Calculated properties

bulk AlSb (F-43m) in which Si substitutes for 6.25% of the Al (N_Si = 1.1×10²¹ cm⁻³) (periodic impurity array (q = 0), undoped r2SCAN+rVV10 latt. params., w/o SOC) was studied in HSE06 on r2SCAN geometries (remark: not checked against measurements; its carriers are neither clearly free nor bound), where its calculated mean energy of the minority-spin impurity band in the gap (above the valence band edge) equals 1.63 eV, its calculated bottom of the minority-spin impurity band in the gap (above the valence band edge) equals 1.23 eV, its calculated top of the minority-spin impurity band in the gap (above the valence band edge) equals 1.80 eV, its filling of the minority-spin impurity band in the gap equals 36 %, its share on Si of the minority-spin impurity band in the gap equals 15 % and its share on Si's neighbors of the minority-spin impurity band in the gap equals 35 %.
InAlP2 (P-4m2) with 6.25% of the P sites occupied by Ge (1.4×10²¹ cm⁻³) (ordered alloy, neutral dopants in a periodic supercell, undoped r2SCAN lattice parameters, without SOC) was studied in LAK on r2SCAN geometries (remark: not checked against measurements; its carriers are neither clearly free nor bound; the valence band edge is ill-defined), where its calculated mean energy of the minority-spin impurity band in the gap (above the valence band edge) equals 0.54 eV, its calculated bottom of the minority-spin impurity band in the gap (above the valence band edge) equals 0.40 eV, its calculated top of the minority-spin impurity band in the gap (above the valence band edge) equals 0.84 eV, its filling of the minority-spin impurity band in the gap equals 0.0 %, its share on Ge of the minority-spin impurity band in the gap equals 27 % and its share on Ge's neighbors of the minority-spin impurity band in the gap equals 29 %.
Ge-doped InAlP2 (P-4m2, 3.12% of Al sites substituted, 3.4×10²⁰ cm⁻³) (ordered alloy, neutral dopants in a periodic supercell, undoped r2SCAN lattice parameters, without SOC) was studied in r2SCAN meta-GGA (remark: not checked against measurements), where its calculated mean energy of the minority-spin impurity band in the gap (above the valence band edge) equals 1.87 eV, its calculated bottom of the minority-spin impurity band in the gap (above the valence band edge) equals 1.62 eV, its calculated top of the minority-spin impurity band in the gap (above the valence band edge) equals 1.95 eV, its filling of the minority-spin impurity band in the gap equals 5 %, its share on Ge of the minority-spin impurity band in the gap equals 27 % and its share on Ge's neighbors of the minority-spin impurity band in the gap equals 39 %.
hexagonal AlN (P63mc) in which C substitutes for 1.39% of the Al (dopant concentration 6.7×10²⁰ cm⁻³) (q = 0 dopants in a periodic supercell, undoped-host r2SCAN lattice parameters, site symmetry Cs, scalar-relativistic) was studied in r2SCAN meta-GGA (remark: not checked against measurements; another form is close in energy, and other methods may prefer it), where its calculated mean energy of the minority-spin impurity band in the gap (above the valence band edge) equals 0.94 eV, its calculated bottom of the minority-spin impurity band in the gap (above the valence band edge) equals 0.93 eV, its calculated top of the minority-spin impurity band in the gap (above the valence band edge) equals 0.95 eV, its filling of the minority-spin impurity band in the gap equals 100 %, its share on C of the minority-spin impurity band in the gap equals 0.0 % and its share on C's neighbors of the minority-spin impurity band in the gap equals 68 %.
MgZnO2(Pmc21):W_Mg 12.5%, 2.6×10²¹ cm⁻³ (ordered alloy, neutral dopants in a periodic supercell, undoped r2SCAN lattice parameters, without SOC) was studied in LAK on r2SCAN geometries (remark: not checked against measurements; the host is distorted throughout the cell), where its calculated mean energy of the minority-spin impurity band in the gap (above the valence band edge) equals 2.23 eV, its calculated bottom of the minority-spin impurity band in the gap (above the valence band edge) equals 1.79 eV, its calculated top of the minority-spin impurity band in the gap (above the valence band edge) equals 2.38 eV, its filling of the minority-spin impurity band in the gap equals 100 %, its share on W of the minority-spin impurity band in the gap equals 21 % and its share on W's neighbors of the minority-spin impurity band in the gap equals 15 %.
Within TASK on r2SCAN geometries, Ca-doped GaN (P63mc, 2.78% of Ga sites substituted, 1.2×10²¹ cm⁻³) (neutral dopants in a periodic supercell, undoped r2SCAN lattice parameters, without SOC) (remark: not checked against measurements; its carriers are neither clearly free nor bound; the valence band edge is ill-defined) is found to have a calculated mean energy of the minority-spin impurity band in the gap (above the valence band edge) of 0.18 eV, a calculated bottom of the minority-spin impurity band in the gap (above the valence band edge) of 0.14 eV, a calculated top of the minority-spin impurity band in the gap (above the valence band edge) of 0.20 eV, a filling of the minority-spin impurity band in the gap of 10 %, a share on Ca of the minority-spin impurity band in the gap of 7 % and a share on Ca's neighbors of the minority-spin impurity band in the gap of 46 %.